Computed values

With Boltzmann equation in r2SCAN, we obtain for BNbO₄ in I4₁/a (temperature: 300, grain: 20) an average lattice thermal conductivity at 300 K from the Boltzmann transport equation with r2SCAN of 19.63 W/(m K), a smallest eigenvalue of the κL tensor at 300 K (r2SCAN-BTE) of 10.50 W/(m K), an anisotropy factor κ_lat(max)/κ_lat(min) at T = 300 K from the BTE with the r2SCAN meta-GGA of 2.30, a r2SCAN BTE mode-averaged phonon linewidth normalized by frequency at 300 K of 0.8 %, a relative coherence contribution to the lattice thermal conductivity at 300 K (BTE, r2SCAN) of 3 % and a r2SCAN lattice thermal conductivity at 300 K for a grain size of 20 nm of 7.9 W/(m K).
When BaTiO3 (P4mm) is measured, the thermal conductivity is 6.2 W/(m K) (300 K). With Boltzmann equation in r2SCAN, we obtain for rhombohedral BaTiO3 in R3m (temperature: 300, grain: 20) an average lattice thermal conductivity at 300 K from the Boltzmann transport equation with r2SCAN of 7.29 W/(m K) and a r2SCAN lattice thermal conductivity at 300 K for a grain size of 20 nm of 3.5 W/(m K).
With Boltzmann equation in r2SCAN+rVV10, we obtain for PbFCl-type ClDyO (temperature: 300) an average lattice thermal conductivity at 300 K from the Boltzmann transport equation with r2SCAN of 6.40 W/(m K), a smallest eigenvalue of the κL tensor at 300 K (r2SCAN-BTE) of 1.89 W/(m K), a lattice thermal conductivity anisotropy κ_max/κ_min at 300 K (dispersion-corrected r2SCAN) of 4.6, a mode-averaged phonon linewidth normalized by frequency at 300 K in r2SCAN with van der Waals corrections of 1.9 % and a relative coherence contribution to the lattice thermal conductivity at 300 K (BTE, r2SCAN) of 2 %.
With Boltzmann equation in r2SCAN, we obtain for PtGeO4 in Fdd2 (temperature: 300, grain: 20) an average lattice thermal conductivity at 300 K from the Boltzmann transport equation with r2SCAN of 23.25 W/(m K), a smallest eigenvalue of the κL tensor at 300 K (r2SCAN-BTE) of 18.55 W/(m K), an anisotropy factor κ_lat(max)/κ_lat(min) at T = 300 K from the BTE with the r2SCAN meta-GGA of 1.71, a r2SCAN BTE mode-averaged phonon linewidth normalized by frequency at 300 K of 0.8 %, a relative coherence contribution to the lattice thermal conductivity at 300 K (BTE, r2SCAN) of 2 % and a r2SCAN lattice thermal conductivity at 300 K for a grain size of 20 nm of 7.6 W/(m K).
With Boltzmann equation in r2SCAN, we obtain for CaCdF₈NaY in I4̄m2 an average lattice thermal conductivity at 300 K from the Boltzmann transport equation with r2SCAN of 3.23 W/(m K).
Experiment gives O5V2 (Pmmn) a thermal conductivity of 4.4 W/(m K) (298 K). Calculations on γ′-O₅V₂ (temperature: 300) with Boltzmann equation in r2SCAN yield an average lattice thermal conductivity at 300 K from the Boltzmann transport equation with r2SCAN of 2.44 W/(m K), a smallest principal value of the lattice thermal conductivity tensor at 300 K calculated with the r²SCAN functional of 1.00 W/(m K), a maximum-to-minimum directional phonon thermal conductivity ratio at 300 K from the r²SCAN functional of 3.3, a mode-averaged phonon linewidth normalized by frequency at 300 K with the r2SCAN meta-GGA of 5.2 % and a relative coherence contribution to the lattice thermal conductivity at 300 K (BTE, r2SCAN) of 32 %.
Calculations on P₃Tc in Pnma with Boltzmann equation in r2SCAN yield an average lattice thermal conductivity at 300 K from the Boltzmann transport equation with r2SCAN of 27.91 W/(m K).
With Boltzmann equation in r2SCAN+rVV10, we obtain for IIrTe in C2/m (temperature: 300) an average lattice thermal conductivity at 300 K from the Boltzmann transport equation with r2SCAN of 10.25 W/(m K), a smallest eigenvalue of the κL tensor at 300 K (r2SCAN-BTE) of 1.27 W/(m K) and a relative coherence contribution to the lattice thermal conductivity at 300 K (BTE, r2SCAN) of 0.0 %.
Calculations on P₂S₆Th in P4₂/m with Boltzmann equation in r2SCAN+rVV10 yield an average lattice thermal conductivity at 300 K from the Boltzmann transport equation with r2SCAN of 1.86 W/(m K).
Calculations on double perovskite Ba₂O₆ScTa (temperature: 300, grain: 20) with Boltzmann equation in r2SCAN yield an average lattice thermal conductivity at 300 K from the Boltzmann transport equation with r2SCAN of 7.53 W/(m K), a smallest eigenvalue of the κL tensor at 300 K (r2SCAN-BTE) of 7.53 W/(m K), an anisotropy factor κ_lat(max)/κ_lat(min) at T = 300 K from the BTE with the r2SCAN meta-GGA of 1.00, a r2SCAN BTE mode-averaged phonon linewidth normalized by frequency at 300 K of 1.8 %, a relative coherence contribution to the lattice thermal conductivity at 300 K (BTE, r2SCAN) of 5 % and a r2SCAN lattice thermal conductivity at 300 K for a grain size of 20 nm of 3.7 W/(m K).
Calculations on Be₂PdS₃ in P4₂/mmc (temperature: 300) with Boltzmann equation in r2SCAN yield an average lattice thermal conductivity at 300 K from the Boltzmann transport equation with r2SCAN of 48.19 W/(m K).
Calculations on BO₃Rh in R3̄c (temperature: 300, grain: 20) with Boltzmann equation in r2SCAN yield an average lattice thermal conductivity at 300 K from the Boltzmann transport equation with r2SCAN of 63.16 W/(m K), a smallest eigenvalue of the κL tensor at 300 K (r2SCAN-BTE) of 58.24 W/(m K), an anisotropy factor κ_lat(max)/κ_lat(min) at T = 300 K from the BTE with the r2SCAN meta-GGA of 1.13, a r2SCAN BTE mode-averaged phonon linewidth normalized by frequency at 300 K of 0.6 %, a relative coherence contribution to the lattice thermal conductivity at 300 K (BTE, r2SCAN) of 1 % and a r2SCAN lattice thermal conductivity at 300 K for a grain size of 20 nm of 11.7 W/(m K).
With Boltzmann equation in r2SCAN+rVV10, we obtain for CsP in P2₁2₁2₁ (temperature: 300) an average lattice thermal conductivity at 300 K from the Boltzmann transport equation with r2SCAN of 0.54 W/(m K).
Calculations on PtSbSi in P2₁/c (temperature: 300) with Boltzmann equation in r2SCAN yield an average lattice thermal conductivity at 300 K from the Boltzmann transport equation with r2SCAN of 20.48 W/(m K) and a relative coherence contribution to the lattice thermal conductivity at 300 K (BTE, r2SCAN) of 0.0 %.
Calculations on CsSb₂Zn in P2₁/c with Boltzmann equation in r2SCAN yield an average lattice thermal conductivity at 300 K from the Boltzmann transport equation with r2SCAN of 0.37 W/(m K), an anisotropy factor κ_lat(max)/κ_lat(min) at T = 300 K from the BTE with the r2SCAN meta-GGA of 1.92 and a smallest eigenvalue of the κL tensor at 300 K (r2SCAN-BTE) of 0.23 W/(m K).
Calculations on chernovite-(Y) (AsO₄Y) (temperature: 300, grain: 20) with Boltzmann equation in r2SCAN yield an average lattice thermal conductivity at 300 K from the Boltzmann transport equation with r2SCAN of 13.39 W/(m K), a smallest eigenvalue of the κL tensor at 300 K (r2SCAN-BTE) of 11.13 W/(m K), an anisotropy factor κ_lat(max)/κ_lat(min) at T = 300 K from the BTE with the r2SCAN meta-GGA of 1.61, a r2SCAN BTE mode-averaged phonon linewidth normalized by frequency at 300 K of 1.2 %, a relative coherence contribution to the lattice thermal conductivity at 300 K (BTE, r2SCAN) of 3 % and a r2SCAN lattice thermal conductivity at 300 K for a grain size of 20 nm of 5.5 W/(m K).